Relaxed structures from a DFT study of interstitial He at the 1/2⟨110⟩ edge dislocation in Ag (Fm-3m)

They can include metastable forms and reference structures, such as a clean host or a free molecule. Learned potentials proposed many of the starting structures, and made any amorphous part.

The defect in the dipole's cell (Ag744He), relaxed in PBEsol with the first 506 atoms held:
745
Lattice="44.7243 0 0 0.0742 28.0606 2.4825 0 0 9.93" pbc="T T T"
Ag 2.851 1.278 0.74
Ag 17.828 1.309 0.727
Ag 5.831 1.37 0.713
Ag 8.823 1.406 0.7
Ag 11.834 1.407 0.698
Ag 14.84 1.382 0.706
Ag 21.371 8.113 0.733
Ag 38.652 0.923 0.821
Ag 41.619 1.02 0.801
Ag 44.594 1.149 0.772
Ag 2.205 8.219 0.763
Ag 18.615 8.267 0.823
Ag 4.942 8.344 0.886
Ag 15.89 8.344 0.969
Ag 7.666 8.354 1.034
Ag 10.408 8.318 1.119
Ag 13.159 8.323 1.093
Ag 7.291 3.689 1.427
Ag 10.323 3.689 1.405
Ag 13.361 3.683 1.412
Ag 16.388 3.652 1.448
Ag 1.283 3.509 1.516
Ag 19.396 3.549 1.497
Ag 4.277 3.631 1.471
Ag 28.517 10.221 1.529
Ag 31.339 10.193 1.513
Ag 34.165 10.188 1.512
Ag 36.99 10.206 1.524
Ag 39.812 10.262 1.542
Ag 37.128 3.201 1.586
Ag 40.073 3.27 1.574
Ag 43.03 3.377 1.551
Ag 25.702 10.288 1.553
Ag 22.903 10.407 1.585
Ag 42.62 10.367 1.566
Ag 0.684 10.513 1.605
Ag 20.121 10.562 1.635
Ag 39.712 17.345 1.584
Ag 3.462 10.659 1.667
Ag 6.243 10.733 1.748
Ag 17.342 10.686 1.708
Ag 42.49 17.479 1.653
Ag 0.55 17.631 1.697
Ag 3.353 17.748 1.724
Ag 6.171 17.817 1.743
Ag 14.646 17.824 1.748
Ag 9.02 10.729 1.817
Ag 11.79 10.718 1.832
Ag 14.562 10.723 1.789
Ag 8.997 17.844 1.758
Ag 11.822 17.844 1.761
Ag 8.808 5.973 2.09
Ag 11.844 5.965 2.076
Ag 14.892 5.957 2.115
Ag 17.975 5.896 2.209
Ag 5.738 5.956 2.161
Ag 41.464 5.625 2.344
Ag 23.972 5.651 2.331
Ag 44.409 5.737 2.311
Ag 21.005 5.773 2.288
Ag 2.676 5.865 2.253
Ag 29.819 5.511 2.363
Ag 32.726 5.492 2.366
Ag 35.631 5.503 2.367
Ag 38.542 5.545 2.361
Ag 26.904 5.562 2.354
Ag 35.565 12.558 2.35
Ag 38.371 12.588 2.378
Ag 41.173 12.672 2.41
Ag 43.964 12.809 2.443
Ag 7.437 27.154 2.445
Ag 10.408 27.176 2.444
Ag 13.383 27.163 2.445
Ag 2.026 12.96 2.481
Ag 18.78 12.996 2.5
Ag 4.818 13.067 2.527
Ag 40.976 19.775 2.482
Ag 40.269 26.726 2.541
Ag 43.249 26.849 2.509
Ag 1.503 26.981 2.479
Ag 4.472 27.089 2.455
Ag 16.354 27.112 2.452
Ag 7.614 13.105 2.576
Ag 10.404 13.104 2.605
Ag 13.193 13.098 2.594
Ag 15.985 13.076 2.55
Ag 43.745 19.926 2.555
Ag 1.839 20.052 2.575
Ag 4.688 20.14 2.578
Ag 7.549 20.188 2.581
Ag 10.413 20.203 2.584
Ag 13.275 20.193 2.583
Ag 16.134 20.155 2.579
Ag 1.36 1.215 3.238
Ag 4.34 1.331 3.207
Ag 7.325 1.394 3.187
Ag 10.328 1.41 3.181
Ag 13.339 1.399 3.183
Ag 16.335 1.353 3.197
Ag 31.307 7.837 3.17
Ag 34.17 7.833 3.171
Ag 25.595 7.933 3.179
Ag 28.447 7.867 3.174
Ag 37.033 7.854 3.174
Ag 39.893 7.911 3.177
Ag 22.768 8.042 3.195
Ag 42.737 8.008 3.181
Ag 0.821 8.142 3.21
Ag 36.953 14.933 3.188
Ag 39.749 14.986 3.238
Ag 37.169 0.891 3.308
Ag 40.134 0.966 3.295
Ag 43.105 1.082 3.269
Ag 19.987 8.192 3.252
Ag 3.578 8.291 3.299
Ag 42.539 15.107 3.282
Ag 0.601 15.26 3.319
Ag 17.251 8.322 3.375
Ag 6.304 8.363 3.445
Ag 3.395 15.386 3.351
Ag 17.415 15.407 3.36
Ag 6.198 15.457 3.383
Ag 9.004 15.478 3.409
Ag 11.808 15.476 3.415
Ag 14.612 15.46 3.395
Ag 0.195 22.325 3.434
Ag 3.134 22.431 3.405
Ag 6.052 22.502 3.391
Ag 8.961 22.537 3.387
Ag 11.866 22.54 3.388
Ag 14.774 22.515 3.392
Ag 14.527 8.338 3.522
Ag 41.941 22.197 3.485
Ag 9.034 8.334 3.572
Ag 11.785 8.315 3.603
Ag 5.781 3.67 3.93
Ag 8.806 3.692 3.894
Ag 11.843 3.686 3.887
Ag 14.876 3.675 3.91
Ag 41.549 3.32 4.047
Ag 44.516 3.442 4.017
Ag 20.892 3.481 4.002
Ag 2.778 3.575 3.977
Ag 17.894 3.609 3.955
Ag 27.108 10.249 4.022
Ag 29.928 10.204 4.002
Ag 32.752 10.188 3.993
Ag 35.578 10.193 3.999
Ag 38.402 10.228 4.015
Ag 24.3 10.341 4.05
Ag 41.218 10.309 4.035
Ag 38.321 17.31 4.025
Ag 35.658 3.181 4.069
Ag 38.599 3.23 4.064
Ag 44.016 10.436 4.065
Ag 21.511 10.482 4.09
Ag 2.073 10.59 4.115
Ag 41.101 17.405 4.104
Ag 18.733 10.634 4.151
Ag 4.852 10.708 4.189
Ag 15.952 10.715 4.233
Ag 43.88 17.557 4.16
Ag 1.949 17.695 4.195
Ag 4.76 17.789 4.216
Ag 7.584 17.835 4.234
Ag 10.41 17.846 4.244
Ag 13.234 17.837 4.239
Ag 16.056 17.802 4.22
Ag 43.327 24.556 4.23
Ag 1.575 24.684 4.197
Ag 4.529 24.784 4.176
Ag 7.472 24.844 4.168
Ag 16.298 24.805 4.175
Ag 10.412 24.866 4.168
Ag 13.353 24.854 4.169
Ag 7.633 10.738 4.27
Ag 10.406 10.721 4.314
Ag 13.175 10.72 4.3
Ag 40.337 24.427 4.273
Ag 16.433 5.937 4.64
Ag 7.278 5.972 4.6
Ag 10.327 5.968 4.559
Ag 13.363 5.963 4.571
Ag 19.499 5.839 4.736
Ag 4.199 5.92 4.693
Ag 28.363 5.532 4.842
Ag 31.273 5.498 4.847
Ag 34.178 5.494 4.849
Ag 37.086 5.52 4.848
Ag 25.441 5.602 4.827
Ag 40.001 5.581 4.837
Ag 22.495 5.708 4.795
Ag 42.932 5.678 4.812
Ag 1.173 5.801 4.769
Ag 36.968 12.568 4.845
Ag 39.773 12.623 4.877
Ag 42.57 12.736 4.909
Ag 0.633 12.886 4.944
Ag 39.609 19.711 4.902
Ag 2.988 27.04 4.948
Ag 5.954 27.127 4.931
Ag 14.869 27.143 4.93
Ag 8.922 27.17 4.926
Ag 11.896 27.174 4.927
Ag 20.174 12.93 4.96
Ag 3.421 13.022 4.986
Ag 17.383 13.045 5.007
Ag 6.216 13.094 5.035
Ag 42.354 19.851 5.01
Ag 38.779 26.68 5.037
Ag 41.759 26.784 5.008
Ag 44.739 26.916 4.976
Ag 9.01 13.107 5.078
Ag 11.798 13.101 5.087
Ag 14.588 13.092 5.058
Ag 0.425 19.994 5.052
Ag 3.261 20.101 5.06
Ag 6.118 20.168 5.062
Ag 8.981 20.199 5.065
Ag 11.844 20.201 5.067
Ag 14.705 20.178 5.064
Ag 44.594 1.149 5.736
Ag 2.851 1.278 5.705
Ag 17.828 1.309 5.692
Ag 5.831 1.37 5.678
Ag 8.823 1.406 5.665
Ag 11.834 1.407 5.663
Ag 14.84 1.382 5.671
Ag 29.877 7.848 5.654
Ag 32.739 7.832 5.652
Ag 35.602 7.84 5.655
Ag 27.019 7.895 5.659
Ag 38.464 7.878 5.658
Ag 24.177 7.982 5.667
Ag 41.318 7.954 5.66
Ag 21.371 8.113 5.698
Ag 44.147 8.07 5.673
Ag 2.206 8.219 5.728
Ag 38.352 14.95 5.695
Ag 41.145 15.039 5.744
Ag 38.651 0.923 5.786
Ag 41.619 1.02 5.766
Ag 18.615 8.267 5.788
Ag 43.932 15.184 5.784
Ag 1.997 15.329 5.818
Ag 4.796 15.429 5.849
Ag 4.942 8.344 5.851
Ag 15.89 8.344 5.934
Ag 16.013 15.44 5.86
Ag 7.601 15.472 5.88
Ag 10.407 15.479 5.898
Ag 13.21 15.471 5.89
Ag 43.437 22.262 5.939
Ag 1.668 22.382 5.9
Ag 4.594 22.471 5.879
Ag 7.507 22.523 5.871
Ag 10.414 22.542 5.87
Ag 13.32 22.531 5.872
Ag 16.231 22.489 5.879
Ag 7.666 8.354 5.999
Ag 40.428 22.137 6.005
Ag 10.408 8.318 6.084
Ag 13.159 8.323 6.058
Ag 4.277 3.631 6.436
Ag 7.291 3.689 6.392
Ag 10.324 3.689 6.37
Ag 13.361 3.683 6.378
Ag 16.388 3.652 6.413
Ag 40.073 3.27 6.54
Ag 43.03 3.377 6.516
Ag 1.283 3.509 6.481
Ag 19.396 3.549 6.462
Ag 28.517 10.221 6.494
Ag 31.34 10.193 6.478
Ag 34.165 10.188 6.477
Ag 36.99 10.206 6.489
Ag 25.702 10.289 6.518
Ag 39.812 10.262 6.507
Ag 42.62 10.367 6.531
Ag 39.712 17.345 6.549
Ag 37.128 3.201 6.55
Ag 22.903 10.407 6.55
Ag 0.684 10.512 6.57
Ag 20.121 10.562 6.6
Ag 3.462 10.659 6.632
Ag 42.49 17.479 6.618
Ag 8.942 24.859 6.65
Ag 6.243 10.733 6.713
Ag 17.343 10.687 6.673
Ag 0.55 17.631 6.662
Ag 3.353 17.748 6.689
Ag 6.171 17.817 6.708
Ag 8.997 17.844 6.723
Ag 11.822 17.844 6.725
Ag 14.646 17.824 6.713
Ag 41.834 24.489 6.733
Ag 0.092 24.622 6.695
Ag 3.054 24.738 6.667
Ag 6.001 24.819 6.653
Ag 14.825 24.834 6.654
Ag 11.883 24.864 6.651
Ag 9.02 10.73 6.781
Ag 11.79 10.718 6.797
Ag 14.563 10.723 6.754
Ag 11.843 5.965 7.041
Ag 5.738 5.956 7.126
Ag 8.807 5.973 7.055
Ag 14.893 5.957 7.08
Ag 2.676 5.865 7.218
Ag 17.974 5.896 7.174
Ag 29.819 5.511 7.328
Ag 32.726 5.492 7.331
Ag 35.631 5.503 7.332
Ag 38.542 5.546 7.326
Ag 26.904 5.562 7.319
Ag 41.464 5.625 7.309
Ag 23.972 5.651 7.296
Ag 44.409 5.737 7.276
Ag 21.005 5.773 7.252
Ag 35.565 12.558 7.314
Ag 38.371 12.589 7.343
Ag 41.173 12.673 7.375
Ag 43.964 12.809 7.408
Ag 2.026 12.96 7.446
Ag 40.976 19.775 7.447
Ag 1.503 26.981 7.444
Ag 4.472 27.089 7.42
Ag 16.354 27.112 7.416
Ag 7.437 27.154 7.41
Ag 10.408 27.176 7.409
Ag 13.383 27.163 7.411
Ag 18.78 12.996 7.465
Ag 4.818 13.067 7.492
Ag 7.614 13.105 7.541
Ag 15.985 13.076 7.515
Ag 43.745 19.926 7.52
Ag 1.839 20.052 7.54
Ag 4.688 20.14 7.543
Ag 7.549 20.188 7.546
Ag 10.413 20.203 7.549
Ag 13.275 20.193 7.548
Ag 16.134 20.155 7.544
Ag 40.269 26.726 7.506
Ag 43.249 26.849 7.474
Ag 10.404 13.104 7.57
Ag 13.192 13.098 7.559
Ag 10.327 1.41 8.146
Ag 13.339 1.398 8.148
Ag 31.307 7.837 8.135
Ag 34.17 7.833 8.136
Ag 25.595 7.933 8.144
Ag 28.447 7.867 8.139
Ag 37.033 7.854 8.139
Ag 39.893 7.911 8.141
Ag 42.737 8.008 8.146
Ag 43.105 1.082 8.234
Ag 1.36 1.215 8.203
Ag 4.34 1.331 8.172
Ag 7.325 1.394 8.152
Ag 16.335 1.353 8.162
Ag 22.768 8.043 8.16
Ag 0.821 8.142 8.175
Ag 19.987 8.192 8.217
Ag 36.954 14.932 8.153
Ag 39.749 14.986 8.203
Ag 42.539 15.107 8.247
Ag 37.169 0.891 8.273
Ag 40.134 0.966 8.26
Ag 3.578 8.291 8.264
Ag 17.251 8.322 8.34
Ag 0.601 15.26 8.284
Ag 3.395 15.386 8.316
Ag 17.414 15.407 8.325
Ag 6.198 15.457 8.348
Ag 6.304 8.363 8.41
Ag 9.004 15.478 8.374
Ag 11.808 15.476 8.38
Ag 14.612 15.46 8.36
Ag 41.941 22.198 8.45
Ag 0.196 22.325 8.399
Ag 3.134 22.43 8.37
Ag 6.052 22.502 8.356
Ag 8.961 22.537 8.352
Ag 11.866 22.54 8.353
Ag 14.774 22.515 8.357
Ag 9.034 8.333 8.537
Ag 14.527 8.338 8.487
Ag 11.785 8.315 8.568
Ag 2.778 3.575 8.942
Ag 17.894 3.609 8.92
Ag 5.782 3.67 8.895
Ag 8.805 3.692 8.86
Ag 11.843 3.686 8.852
Ag 14.877 3.675 8.874
Ag 35.658 3.181 9.034
Ag 38.599 3.23 9.029
Ag 41.55 3.319 9.012
Ag 44.516 3.442 8.982
Ag 20.893 3.481 8.967
Ag 27.108 10.249 8.987
Ag 29.928 10.204 8.967
Ag 32.752 10.188 8.958
Ag 35.578 10.193 8.964
Ag 38.402 10.228 8.98
Ag 24.3 10.341 9.015
Ag 41.218 10.309 9
Ag 44.016 10.436 9.03
Ag 38.321 17.309 8.989
Ag 21.51 10.483 9.055
Ag 2.073 10.59 9.08
Ag 18.732 10.634 9.116
Ag 41.101 17.405 9.068
Ag 43.88 17.557 9.124
Ag 4.529 24.783 9.141
Ag 7.472 24.844 9.133
Ag 16.298 24.805 9.14
Ag 10.413 24.866 9.133
Ag 13.353 24.854 9.134
Ag 4.852 10.708 9.154
Ag 7.633 10.737 9.235
Ag 15.952 10.715 9.198
Ag 1.949 17.695 9.159
Ag 4.761 17.789 9.18
Ag 7.584 17.835 9.198
Ag 10.41 17.847 9.208
Ag 13.234 17.837 9.203
Ag 16.056 17.802 9.184
Ag 40.337 24.427 9.238
Ag 43.327 24.556 9.195
Ag 1.575 24.684 9.162
Ag 10.405 10.721 9.279
Ag 13.175 10.721 9.265
Ag 10.328 5.968 9.524
Ag 13.363 5.963 9.535
Ag 16.434 5.937 9.606
Ag 7.278 5.973 9.566
Ag 1.173 5.801 9.734
Ag 19.5 5.839 9.701
Ag 4.199 5.92 9.658
Ag 28.363 5.532 9.807
Ag 31.273 5.498 9.812
Ag 34.178 5.494 9.814
Ag 37.086 5.52 9.813
Ag 25.441 5.602 9.792
Ag 40.001 5.581 9.802
Ag 22.495 5.708 9.76
Ag 42.932 5.678 9.777
Ag 36.968 12.568 9.81
Ag 39.773 12.623 9.842
Ag 42.57 12.736 9.874
Ag 0.633 12.886 9.909
Ag 20.174 12.93 9.925
Ag 39.609 19.711 9.866
Ag 44.739 26.916 9.94
Ag 2.988 27.04 9.912
Ag 5.954 27.127 9.895
Ag 14.869 27.143 9.894
Ag 8.921 27.17 9.89
Ag 11.896 27.174 9.892
Ag 3.421 13.022 9.951
Ag 17.383 13.045 9.972
Ag 6.216 13.094 10
Ag 9.01 13.106 10.043
Ag 14.588 13.092 10.023
Ag 42.354 19.851 9.974
Ag 0.425 19.994 10.016
Ag 3.261 20.101 10.024
Ag 6.118 20.168 10.026
Ag 8.981 20.199 10.029
Ag 11.844 20.201 10.031
Ag 14.705 20.178 10.028
Ag 38.779 26.68 10.001
Ag 41.759 26.784 9.972
Ag 11.798 13.101 10.052
Ag 29.877 7.848 10.619
Ag 32.739 7.832 10.617
Ag 35.602 7.84 10.62
Ag 27.019 7.895 10.624
Ag 38.464 7.878 10.623
Ag 24.177 7.982 10.632
Ag 41.318 7.954 10.625
Ag 44.147 8.07 10.638
Ag 38.352 14.95 10.66
Ag 41.145 15.039 10.708
Ag 43.932 15.184 10.748
Ag 1.997 15.329 10.782
Ag 4.796 15.429 10.813
Ag 16.014 15.439 10.824
Ag 7.601 15.472 10.844
Ag 4.595 22.471 10.843
Ag 7.507 22.523 10.835
Ag 10.414 22.542 10.834
Ag 13.32 22.531 10.836
Ag 16.231 22.489 10.843
Ag 10.406 15.479 10.862
Ag 13.21 15.471 10.854
Ag 43.437 22.262 10.903
Ag 1.668 22.382 10.864
Ag 40.428 22.137 10.969
Ag 3.054 24.739 11.631
Ag 6.002 24.819 11.617
Ag 14.825 24.834 11.618
Ag 8.943 24.859 11.614
Ag 11.883 24.864 11.615
Ag 41.834 24.489 11.697
Ag 0.092 24.622 11.659
Ag 26.773 0.932 0.796
Ag 29.733 0.87 0.811
Ag 32.726 0.876 0.827
Ag 35.693 0.881 0.829
Ag 23.803 1.055 0.772
Ag 20.816 1.193 0.751
Ag 22.389 3.415 1.533
Ag 28.622 17.292 1.532
Ag 28.303 3.21 1.575
Ag 31.242 3.173 1.579
Ag 34.19 3.179 1.586
Ag 25.358 3.293 1.559
Ag 25.832 17.362 1.597
Ag 23.057 17.525 1.647
Ag 20.267 17.662 1.686
Ag 17.461 17.764 1.72
Ag 32.797 19.701 2.208
Ag 35.534 19.674 2.246
Ag 32.761 12.551 2.342
Ag 30.058 19.686 2.278
Ag 27.154 12.608 2.39
Ag 29.957 12.566 2.358
Ag 24.356 12.707 2.423
Ag 27.305 19.661 2.353
Ag 38.253 19.672 2.357
Ag 21.568 12.854 2.457
Ag 24.581 19.826 2.475
Ag 21.785 19.959 2.519
Ag 28.275 26.64 2.529
Ag 25.298 26.749 2.486
Ag 22.304 26.898 2.475
Ag 19.321 27.026 2.464
Ag 18.968 20.074 2.55
Ag 34.318 26.643 2.579
Ag 31.324 26.66 2.577
Ag 37.299 26.655 2.569
Ag 22.311 1.124 3.243
Ag 19.321 1.257 3.22
Ag 28.583 14.941 3.206
Ag 31.375 14.925 3.166
Ag 34.162 14.92 3.161
Ag 28.254 0.892 3.285
Ag 31.216 0.854 3.292
Ag 34.208 0.872 3.312
Ag 25.294 0.988 3.266
Ag 25.788 15.011 3.251
Ag 23 15.15 3.286
Ag 20.212 15.296 3.321
Ag 23.467 22.242 3.351
Ag 20.565 22.361 3.384
Ag 17.671 22.455 3.391
Ag 26.516 22.09 3.463
Ag 38.91 22.091 3.57
Ag 32.871 22.062 3.733
Ag 35.862 22.054 3.671
Ag 32.777 17.302 3.947
Ag 29.963 22.05 3.917
Ag 23.878 3.35 4.028
Ag 27.225 17.322 4.05
Ag 30.008 17.301 3.978
Ag 35.546 17.289 3.966
Ag 26.834 3.244 4.052
Ag 29.774 3.185 4.06
Ag 32.711 3.166 4.062
Ag 24.445 17.445 4.104
Ag 21.662 17.594 4.148
Ag 18.865 17.717 4.185
Ag 28.23 24.275 4.246
Ag 25.192 24.472 4.181
Ag 22.198 24.608 4.185
Ag 19.237 24.726 4.181
Ag 37.348 24.354 4.328
Ag 31.354 24.377 4.374
Ag 34.352 24.353 4.366
Ag 31.424 19.693 4.718
Ag 34.167 19.689 4.699
Ag 31.36 12.556 4.83
Ag 34.163 12.551 4.825
Ag 28.667 19.678 4.785
Ag 36.893 19.663 4.779
Ag 25.754 12.649 4.889
Ag 28.556 12.58 4.856
Ag 22.96 12.776 4.921
Ag 25.949 19.735 4.922
Ag 17.836 27.075 4.939
Ag 23.173 19.887 4.971
Ag 20.373 20.018 5.017
Ag 17.548 20.116 5.046
Ag 29.765 26.605 5.015
Ag 26.795 26.675 4.984
Ag 23.801 26.822 4.964
Ag 20.811 26.964 4.951
Ag 32.821 26.645 5.064
Ag 35.81 26.642 5.061
Ag 32.768 14.924 5.642
Ag 23.803 1.057 5.736
Ag 20.816 1.194 5.715
Ag 29.981 14.932 5.664
Ag 35.557 14.921 5.654
Ag 27.186 14.965 5.71
Ag 24.392 15.071 5.749
Ag 24.86 22.166 5.738
Ag 26.775 0.932 5.763
Ag 29.739 0.873 5.775
Ag 32.708 0.857 5.781
Ag 35.69 0.878 5.795
Ag 21.605 15.223 5.785
Ag 18.814 15.356 5.822
Ag 21.999 22.3 5.858
Ag 19.115 22.411 5.867
Ag 37.382 22.065 6.107
Ag 28.23 22.057 6.178
Ag 34.358 22.056 6.187
Ag 31.393 22.059 6.276
Ag 31.391 17.308 6.441
Ag 34.161 17.295 6.433
Ag 28.305 3.211 6.54
Ag 31.244 3.174 6.544
Ag 34.184 3.172 6.547
Ag 25.359 3.293 6.523
Ag 22.389 3.415 6.498
Ag 28.619 17.302 6.49
Ag 36.934 17.29 6.474
Ag 25.832 17.362 6.56
Ag 23.051 17.516 6.608
Ag 20.263 17.659 6.65
Ag 17.46 17.763 6.686
Ag 26.712 24.391 6.693
Ag 23.688 24.535 6.679
Ag 20.712 24.672 6.665
Ag 17.764 24.772 6.659
Ag 29.769 24.316 6.789
Ag 35.85 24.348 6.834
Ag 38.847 24.383 6.783
Ag 32.847 24.36 6.856
Ag 30.027 19.711 7.219
Ag 32.79 19.695 7.177
Ag 35.531 19.674 7.212
Ag 29.958 12.566 7.323
Ag 32.762 12.551 7.307
Ag 38.252 19.672 7.323
Ag 27.155 12.608 7.355
Ag 24.356 12.706 7.387
Ag 21.566 12.851 7.422
Ag 27.31 19.661 7.357
Ag 24.542 19.799 7.42
Ag 22.304 26.897 7.438
Ag 19.323 27.025 7.427
Ag 21.77 19.955 7.483
Ag 18.962 20.072 7.515
Ag 31.281 26.618 7.512
Ag 34.314 26.638 7.547
Ag 28.284 26.652 7.484
Ag 37.299 26.655 7.535
Ag 25.294 26.751 7.457
Ag 31.377 14.924 8.13
Ag 34.162 14.922 8.127
Ag 26.132 22.06 8.081
Ag 25.293 0.987 8.229
Ag 22.309 1.127 8.21
Ag 19.319 1.26 8.186
Ag 28.584 14.943 8.169
Ag 25.789 15.008 8.214
Ag 22.996 15.139 8.249
Ag 28.251 0.895 8.252
Ag 31.232 0.874 8.267
Ag 34.202 0.867 8.27
Ag 20.212 15.297 8.287
Ag 23.402 22.238 8.35
Ag 20.549 22.363 8.349
Ag 17.668 22.455 8.355
Ag 38.912 22.091 8.535
Ag 35.867 22.055 8.634
Ag 29.888 22.062 8.707
Ag 32.88 22.061 8.699
Ag 30.012 17.298 8.938
Ag 32.776 17.306 8.914
Ag 35.546 17.289 8.931
Ag 26.833 3.246 9.016
Ag 29.772 3.187 9.026
Ag 32.718 3.174 9.029
Ag 23.878 3.349 8.994
Ag 27.228 17.319 9.015
Ag 24.435 17.422 9.065
Ag 21.662 17.597 9.115
Ag 19.23 24.73 9.146
Ag 18.866 17.719 9.151
Ag 28.294 24.39 9.221
Ag 25.193 24.459 9.177
Ag 22.179 24.622 9.154
Ag 31.316 24.357 9.313
Ag 34.345 24.352 9.331
Ag 37.348 24.354 9.293
Ag 31.413 19.715 9.664
Ag 34.162 19.69 9.664
Ag 36.891 19.663 9.743
Ag 28.556 12.58 9.821
Ag 31.36 12.556 9.794
Ag 34.164 12.55 9.79
Ag 28.688 19.658 9.783
He 27.356 22.058 9.82
Ag 25.753 12.648 9.854
Ag 22.96 12.776 9.887
Ag 25.915 19.705 9.86
Ag 23.794 26.83 9.926
Ag 20.805 26.971 9.918
Ag 17.834 27.076 9.904
Ag 23.174 19.894 9.951
Ag 20.377 20.023 9.985
Ag 17.55 20.117 10.013
Ag 32.802 26.633 10.016
Ag 35.806 26.64 10.025
Ag 26.79 26.673 9.96
Ag 29.803 26.655 10
Ag 29.982 14.93 10.628
Ag 32.77 14.923 10.607
Ag 35.558 14.92 10.618
Ag 27.185 14.964 10.675
Ag 24.392 15.07 10.716
Ag 21.607 15.227 10.751
Ag 18.815 15.357 10.787
Ag 24.899 22.156 10.847
Ag 21.995 22.309 10.833
Ag 19.112 22.414 10.837
Ag 37.381 22.064 11.072
Ag 31.404 22.073 11.191
Ag 34.36 22.057 11.154
Ag 31.394 17.306 11.402
Ag 34.163 17.294 11.398
Ag 36.935 17.29 11.439
Ag 28.615 22.033 11.532
Ag 23.687 24.547 11.63
Ag 20.709 24.677 11.634
Ag 17.764 24.774 11.626
Ag 26.737 24.343 11.666
Ag 38.847 24.382 11.749
Ag 35.851 24.348 11.798
Ag 29.854 24.414 11.787
Ag 32.848 24.366 11.818
